Simulation summary

compound  symmetry  case  method  result
LaZrN2  Fd-3m  -  r2SCAN  polarization-dependent reflectance difference (555 nm) 0 points
BaCaGa4  P6/mmm, hexagonal  spin-orbit: if heavy  isotropic Eliashberg theory in r2SCAN  superconducting transition temperature from isotropic Eliashberg theory 0.6 K
MnTiN2  P2/c, monoclinic  -  r2SCAN  K_0 194 GPa
CaCoRhO4  Pnma, orthorhombic  -  HSE06  computed lowest direct bandgap 2.73 eV; computed E_g^SOC 2.74 eV
In2SiO5  Pnnm  -  HSE06  magnetic moment per atom 0.0 μB per atom
Lu4SiAsSe2  I-4m2, tetragonal  -  PBEsol  average volume per atom 22 Å3/atom
Pt4AsS7  P2/m, monoclinic  -  r2SCAN  K_0 59 GPa
ZrO(SeO3)  Pnma  -  r2SCAN  clamped-ion dielectric permittivity ε(∞) 3.76; frequency of the lowest Γ-point optical mode 37 cm⁻¹; top of the phonon spectrum at Γ with the LO–TO correction applied 959 cm⁻¹; total hyperbolic bandwidth 675 cm⁻¹; lowest polar transverse optical phonon frequency ω_TO 118 cm⁻¹
CsLiGa2S2Cl4  C2/c, monoclinic  -  HSE06  average volume per atom 32 Å3/atom
CdSn2GeSe4  R3m, rhombohedral  -  r2SCAN  K_0 39 GPa
BiCuTe2  Pnma, orthorhombic  -  HSE06+D3  computed lowest direct bandgap 1.18 eV; crystallographic density D_x 7.75 g cm⁻³; energy relative to competing phases 59 meV per atom
delafossite copper scandium oxide  R-3m, rhombohedral  temperature: 300, mass of: Cu, mass: 16.0  Boltzmann equation in r2SCAN+U, with Cu's mass set to 16  relative coherence contribution to the lattice thermal conductivity at 300 K (BTE, r2SCAN+U, mass of one element modified) 0.51 %; relative contribution of four-phonon processes to the scattering of heat-carrying modes at 300 K, from the r²SCAN+U Boltzmann transport equation with the atomic mass of one element modified 16.5 %; phonon mean free path at 50% cumulative lattice thermal conductivity at 300 K (BTE, r2SCAN+U, one element's mass changed) 152.9 nm; a-axis lattice thermal conductivity at 300 K (BTE, r2SCAN+U, atomic mass of one element modified) 27.52 W/m·K; b-axis κ_L at 300 K (r2SCAN+U, phonon BTE, one element's mass altered) 27.52 W/m·K; phonon thermal conductivity in the c direction at 300 K from the BTE with r2SCAN+U force constants and an artificial mass for one element 41.24 W/m·K